Simulation summary

ZrSeS/MoTe2 vdW heterojunction by r2SCAN+rVV10 -> interface binding energy 15.68 meV/Å^2, interface spacing 3.54 Å, interface dipole energy 0.198 eV
film of PtTe2 on 6H-SiC (000-1) by DFT-r2SCAN -> energy per unit interface area 0.85 J m⁻²
LaMg2 (111) with a Zn (0001) overlayer by r2SCAN+rVV10 -> work of interfacial separation 1.79 J m⁻², shortest interatomic distance across the interface 2.82 Å, contact potential difference Φ(Zn) − Φ(LaMg2) 1.25 eV
crystalline NbC on amorphous Al2O3 with 4.5 O/nm² between them by r2SCAN with HSE06 band edges (remark: a learned potential made the glass; doubtful) -> p-SBH 4.147 eV
P63/mmc Ho(10-10) on Pna21 MgGeN2(010) by r2SCAN+rVV10 with HSE06 band edges (remark: this method failed a lab check: a barrier's change between two metals on one substrate; 4f levels left out) -> n-SBH 1.16 eV, p-SBH 3.01 eV
VP (10-10)/Sr2NBr (10-11) interface by r2SCAN+rVV10 with HSE06 band edges (remark: this method failed a lab check: a barrier's change between two metals on one substrate) -> n-SBH 2.24 eV, p-SBH 0.64 eV
Cmcm NiB(110) on R-3m KHoS2(10-14) by r2SCAN+rVV10 -> shortest interatomic distance across the interface 2.26 Å, interface dipole potential 1.32 eV
film of CrB on β-Ga2O3 (100) by DFT-r2SCAN -> energy per unit interface area 2.08 J m⁻²
ilmenite-type CaSnO3 (10-14)/cubic La2O3 (110) heterojunction by r2SCAN+rVV10 with HSE06 band edges -> VBO (CaSnO3 − La2O3) -0.96 eV, CBO (CaSnO3 − La2O3) -1.06 eV
interface of Ge with ZnSe1−xTex (x = 0.0625) grown on Ge(110) by HSE06 + spin-orbit coupling (remark: this method failed a lab check: barrier for electrons) -> CBO (ZnSe0.9375Te0.0625 − Ge) 0.076 eV
interface of InxGa1−xP (x = 0.25) with Hg0.125Zn0.875S0.6875Se0.3125 grown on GaAs(110) by HSE06 + spin-orbit coupling -> VBO (In0.25Ga0.75P − Hg0.125Zn0.875S0.6875Se0.3125) 0.650 eV, calculated band gap E_g of In0.25Ga0.75P 1.899 eV, calculated band gap E_g of Hg0.125Zn0.875S0.6875Se0.3125 2.153 eV
crystalline Ru/a-HfSiO4, with 2 O/nm² at the interface by DFT-r2SCAN (remark: a learned potential made the glass) -> work function of the metal surface exposed by separating the interface 5.261 eV, ideal work of separation with unrelaxed surfaces 0.989 J m⁻²